Simulation summary

With r2SCAN+rVV10, we obtain for the reaction Mo(NMe2)2(NMe2·H)* + H2 → MoH(NMe2)(NMe2·H)* + HNMe2 on amorphous Ta2O5 with 4.7 OH per nm², carrying the product of O-H* + Mo(NMe2)4 → O-Mo(NMe2)3* + HNMe2 (with further changes of bonds) (1.27 nm² cell) (remark: one patch of a glass that a learned potential made; the precursor's own reaction is doubtful; the slab has a lower form) a net Bader charge of the reacting Mo atom at the TS of 2.10 e and a net Bader charge of the reacting N atom at the TS of -1.15 e.
Calculations on the reaction C2H5S* + H2O → EtSH + OH* at a full inhibitor layer of ethanethiol (bound by EtSH + OH* → C2H5S* + H2O; 3.3 per nm²) on a-HfO2 with an OH site density of 6.7 sites/nm² (1.19 nm² cell, gas at 10 Pa) with transition-state theory on ωB97M-V//r2SCAN+rVV10 (remark: r2SCAN+rVV10 missed its lab check on layers' densities and losses; one patch of a glass that a learned potential made; the reference surface relaxed to a lower form; the saddle may be that of another motion) yield a common logarithm of the net per-site reaction rate in s⁻¹ at 150 °C, competition from other reactions ignored of -1.0, a common logarithm of the net per-site reaction rate in s⁻¹ at 250 °C, competition from other reactions ignored of -0.8, a common logarithm of the net per-site reaction rate in s⁻¹ at 350 °C, competition from other reactions ignored of -0.7 and a common logarithm of the net per-site reaction rate in s⁻¹ at 450 °C, competition from other reactions ignored of -0.6.
Calculations on tetrakis(dimethylamido)hafnium adsorbed on a full inhibitor layer of butanethiol (bound by BuSH → C4H9S* + ½ H2; 5.3 per nm²), less one molecule per cell, on 0.50 ML O/W(110) in the (2×1) phase (3-fold hollow sites) (1.70 nm² cell) with rev-vdW-DF2//r2SCAN+rVV10 (remark: not checked against measurements; the reference layer relaxed to a lower form) yield a molecular adsorption energy (negative if bound) of -0.53 eV.
With r2SCAN+rVV10, we obtain for the reaction RuO4 → RuO4* (between the inhibitors) at a full inhibitor layer of 1-hexyne (bound by BuCCH → C6H9* + ½ H2; 5.6 per nm²) on pristine TiN(100) (1.78 nm² cell) (remark: not checked against measurements; other bonds change too; the inhibitors move aside, over an unknown barrier) an adsorbed-product state energy with respect to the isolated reactants of -6.01 eV.
With transition-state theory on HSE06-D3(BJ)//r2SCAN+rVV10, we obtain for the reaction N-H* + Ru(tmm)(CO)3 → N-Ru(CO)3(tmm·H)* (Ru(tmm)(CO)3 = tricarbonyl(trimethylenemethane)ruthenium) at a full inhibitor layer of pinacolborane (bound by HBpin + H* → BC6H12O2* + H2; 1.7 per nm²) on a-Si3N4 surface bearing 4.3 NH2 groups and 4.3 NH groups per nm² (1.16 nm² cell, gas at 10 Pa) (remark: not checked against measurements; its edge-sharing tetrahedra may be unusually reactive; one patch of a glass that a learned potential made; the slab has a lower form; with estimated vibrations) an Arrhenius activation energy at 250 °C, relative to the adsorbed state of 1.40 eV, a log10(k/s⁻¹) from the adsorbed state at 250 °C of -0.3, a common logarithm of the rate coefficient for the reverse process (per second) at 250 °C of 7.5 and a log10(r_fwd / s⁻¹) per site at 250 °C, reverse reaction neglected of -9.3.
Calculations on the reaction O-H* + Ru(EtCp)2 → O-Ru(EtCp)* + EtCpH (Ru(EtCp)2 = bis(ethylcyclopentadienyl)ruthenium) at a full inhibitor layer of (tert-butyl)(dimethylamino)dimethylsilane (bound by SiMe2(tBu)(NMe2) + H* → SiC6H15* + C2H7N; 2.1 per nm²), less one molecule per cell, on a-SiO2 with an OH site density of 4.1 sites/nm² (1.45 nm² cell) with HSE06-D3(BJ)//r2SCAN+rVV10 (remark: not checked against measurements; one patch of a glass that a learned potential made; the slab has a lower form) yield an adsorbed-product state energy with respect to the isolated reactants of 1.35 eV and an energy of the separated products relative to the separated reactants of 2.20 eV.
Calculations on the reaction Ru(chd)(CO)3 → Ru(chd)(CO)2* + CO (Ru(chd)(CO)3 = tricarbonyl(1,3-cyclohexadiene)ruthenium) on amorphous WO3 with 4.1 OH/nm² (model of the native oxide on W) (1.46 nm² cell, gas at 10 Pa) with transition-state theory on r2SCAN+rVV10 (remark: not checked against measurements; one patch of a glass that a learned potential made) yield an Arrhenius activation energy for desorption of the gaseous product at 250 °C of 0.17 eV, a log₁₀ of the Arrhenius prefactor for desorption of the gaseous reaction product, in s⁻¹, at 250 °C of 13.8 and a 250 °C desorption rate constant of the gaseous product, as log10(k/s⁻¹) of 12.1.
Calculations on MoCl5 adsorbed on a full inhibitor layer of pinacolborane (bound by HBpin + H* → BC6H12O2* + H2; 2.7 per nm²), less one molecule per cell, on a-Al2O3 with an OH site density of 7.2 sites/nm² (1.11 nm² cell) with transition-state theory on optB88-vdW//r2SCAN+rVV10 (remark: not checked against measurements; one patch of a glass that a learned potential made; the slab has a lower form; with estimated vibrations) yield a kB T² d ln k_des/dT for molecular desorption at 400 °C of 1.35 eV, a log10 of the rate constant for non-dissociative desorption in s⁻¹ at 250 °C of 6.0, a log10 of the rate constant for non-dissociative desorption in s⁻¹ at 400 °C of 8.9 and a log10 of the rate constant for non-dissociative desorption in s⁻¹ at 550 °C of 10.7.
Calculations on Mo(CO)6 adsorbed on Cu(100) with 0.5 ML Cl in fourfold hollows, c(2×2) (1.01 nm² cell) with r2SCAN+rVV10 yield a change in the cell's dipole moment on adsorption (positive if its positive end points outward) of 0.01 e Å, a work function change upon adsorption of -0.02 eV, a zero-point correction to the adsorption energy, ΔE_ZPE of 0.01 eV and an entropy change upon adsorption within the harmonic approximation, T = 250 °C, p = 1 bar of -164 J/(mol K).
With transition-state theory on optB88-vdW//r2SCAN+rVV10, we obtain for the reaction RuO4 → RuO3* + O* at a full inhibitor layer of butylphosphonic acid (bound by BuPO3H2 → PC4H10O3* + ½ H2; 5.7 per nm²), less one molecule per cell, on clean (0001) surface of ruthenium (1.57 nm² cell, gas at 10 Pa) (remark: not checked against measurements; from a constrained structure, not a true saddle; other bonds change too; the adsorbed precursor is ionized, so this holds only at about one per cell; the rate leaves out the wait in a deeper state, so may be far too fast; the reference layer relaxed to a lower form; the top is only an upper limit; the top may be a constrained point on the way into the layer; with estimated vibrations) an Arrhenius activation energy at 250 °C, relative to the adsorbed state of 0.10 eV.
Calculations on the reaction C4H9S* + H2 → BuSH + H* at a full inhibitor layer of butanethiol (bound by BuSH → C4H9S* + ½ H2; 5.9 per nm²) on clean (110) surface of molybdenum (1.54 nm² cell, gas at 10 Pa) with transition-state theory on optB88-vdW//r2SCAN+rVV10 (remark: r2SCAN+rVV10 missed its lab check on layers' densities and losses; a higher saddle may lie on the way; an upper limit; the loss may only thin the layer) yield a common logarithm of the net per-site reaction rate in s⁻¹ at 150 °C, competition from other reactions ignored of -15.1, a common logarithm of the net per-site reaction rate in s⁻¹ at 250 °C, competition from other reactions ignored of -10.6, a common logarithm of the net per-site reaction rate in s⁻¹ at 350 °C, competition from other reactions ignored of -7.6 and a common logarithm of the net per-site reaction rate in s⁻¹ at 450 °C, competition from other reactions ignored of -5.4.
With transition-state theory on optB88-vdW//r2SCAN+rVV10, we obtain for the reaction Ta(NMe2)5 → Ta(NMe2)4* + NMe2* (Ta(NMe2)5 = pentakis(dimethylamido)tantalum) at a full inhibitor layer of acetic acid (bound by AcOH → C2H3O2* + ½ H2; 5.2 per nm²) on bare cubic TaN(100), distorted (1.54 nm² cell, gas at 10 Pa) (remark: not checked against measurements; from a constrained structure, not a true saddle; its electronic state is in doubt; the final products' energy is unknown; the ideal slab's distortion is peculiar to this cell; with estimated vibrations) a common logarithm of the net per-site reaction rate in s⁻¹ at 150 °C, competition from other reactions ignored of -47.2, a common logarithm of the net per-site reaction rate in s⁻¹ at 250 °C, competition from other reactions ignored of -39.3 and a common logarithm of the net per-site reaction rate in s⁻¹ at 350 °C, competition from other reactions ignored of -33.8.
With optB88-vdW//r2SCAN+rVV10, we obtain for the reaction C2H3O2* → C2H2O + HO* at a full inhibitor layer of acetic acid (bound by AcOH → C2H3O2* + ½ H2; 7.2 per nm²) on clean (111) surface of platinum (1.67 nm² cell) (remark: r2SCAN+rVV10 missed its lab check on layers' densities and losses; a higher saddle may lie on the way; the saddle may be that of another motion) an activation energy (E_act) of 3.31 eV.
Calculations on the reaction C6H11* + H2O → C6H12O + H* at a full inhibitor layer of 3-hexyne (bound by hexyne + H* → C6H11*; 2.8 per nm²) on wurtzite CoO(0001) with 5.7 bridging OH per nm² (a model of cobalt's native oxide) (1.40 nm² cell) with optB88-vdW//r2SCAN+rVV10 (remark: r2SCAN+rVV10 missed its lab check on layers' densities and losses; a higher saddle may lie on the way; a lower path may exist; this method nearly closes the oxide's gap) yield an energy of the transition state with respect to the separated reactants of 1.25 eV.